Crystal; Theory; Remark; d(Rh)_min at the bottom of the step [Å]; Bader charge at the step's foot [e]; Size of the Hirshfeld local spin moment at the step foot [μ_B]
a single Ru adatom at an A step (with a square microfacet) of Rh(111); PBEsol; functionals disagree on its spin; 2.45; 0.18; 0.63